VMoTe2Cl6O3F7 (Pm)
functional: r2SCAN+rVV10
energy above competing phases: 29 meV/atom

Ag4ZnP12 (P21)
functional: DFT-r2SCAN
energy above competing phases: 22 meV/atom

MgBeTi2V2O8 (C2221)
functional: r2SCAN+U
energy above competing phases: 53 meV/atom

LiLaSnBi (P4/nmm)
functional: r2SCAN+rVV10
energy above competing phases: 75 meV/atom
states at Fermi level: 0.50 per eV per atom

TiPt5Cd2 (P4/mmm)
functional: DFT-r2SCAN
energy above competing phases: 15 meV/atom
states at Fermi level: 0.27 per eV per atom

Sc2PtB3C3Bi (R3)
functional: DFT-r2SCAN
remark: with spin-orbit coupling
energy above competing phases: 131 meV/atom

SrAu2Sn2 (I4/mmm)
functional: DFT-r2SCAN
remark: with spin-orbit coupling
energy above competing phases: 48 meV/atom

SrC6F (P63/mmc)
functional: DFT-r2SCAN
energy above competing phases: 19 meV/atom

Sc2MoOs3 (P-3m1)
functional: r2SCAN+rVV10
remark: with spin-orbit coupling
energy above competing phases: 58 meV/atom

PaNiC2 (P4/nmm)
functional: DFT-r2SCAN
energy above competing phases: 31 meV/atom
states at Fermi level: 0.24 per eV per atom

CdGaAsS (Pmn21)
functional: r2SCAN+rVV10
energy above competing phases: 17 meV/atom
cohesive energy: 3.22 eV/atom

ordered KIn0.5Ga0.5Sn2 (Cc)
functional: r2SCAN+rVV10
energy above competing phases: -12 meV/atom

In5Ta5O4(CN2)F20 (Cm)
functional: DFT-HSE06
remark: with spin-orbit coupling
energy above competing phases: 31 meV/atom

Rh2B (P63/mmc)
functional: DFT-r2SCAN
energy above competing phases: 66 meV/atom
states at Fermi level: 0.78 per eV per atom

Ga19P7Se13 (Cm)
functional: r2SCAN+rVV10
energy above competing phases: 29 meV/atom

ordered PbZr0.75Ti0.25O3 (R3m)
functional: DFT-HSE06
remark: with spin-orbit coupling
energy above competing phases: 58 meV/atom